First-principles data

crystal	symmetry	case	functional	remark	E_f [eV]
Hf2TaNb3C6	P-3m1	Va_C[0] (next to 6 Nb), 48-atom host supercell, chemical potentials taken from the elemental phases	DFT-HSE06	doubtful: it includes the strain energy of another functional's geometry	0.08
ZrTi4S10	P-3m1	neutral O interstitial, 45-atom cell, from the pure elements	r2SCAN+D3(BJ)	-	-0.91
CsScCdBr6	P312	neutral Br vacancy, 27-atom cell, from the pure elements	DFT-PBEsol	-	3.09
BaPd2PSb	I4/mmm	Va_Ba[0], 30-atom host supercell, chemical potentials taken from the elemental phases	OFR2	doubtful: it includes the strain energy of another functional's geometry	4.47
In7AlAs8	Pmm2	As_In[0] (site 3 of 5), 32-atom host supercell, chemical potentials taken from the elemental phases	SCAN+rVV10	doubtful: it includes the strain energy of another functional's geometry	1.86
InGa2AlAs4	I-4	In_i[0], 40-atom host supercell, chemical potentials taken from the elemental phases	AM05	doubtful: it includes the strain energy of another functional's geometry	3.60
Sr2Zn2Sb2O	P6_3/mmc	Li_i[0], 42-atom host supercell, chemical potentials taken from the elemental phases	DFT-HSE06	doubtful: it includes the strain energy of another functional's geometry	0.23
Ca2Ag5Zn2	P4/mmm	Ca_i[0], 36-atom host supercell, chemical potentials taken from the elemental phases	DFT-r2SCAN	-	1.41
Ta2AlC MAX phase	-	B_i[0], 32-atom host supercell, chemical potentials taken from the elemental phases	revTPSS	doubtful: it includes the strain energy of another functional's geometry	1.89
InGa3PAs3	R3m	neutral P-on-Ga antisite (site 2 of 3), 32-atom cell, from the pure elements	PET-OMAD-S (machine-learned potential)	-	2.04
Y5Rh2Au	Fmmm	Va_Rh[0], 32-atom host supercell, chemical potentials taken from the elemental phases	DFT-PBEsol	-	2.41
Pt5Al	P4/mmm	Va_Pt[0] (site 2 of 3), 54-site supercell, μ_Al at the Al-rich limit	mBEEF	doubtful: it includes the strain energy of another functional's geometry	1.23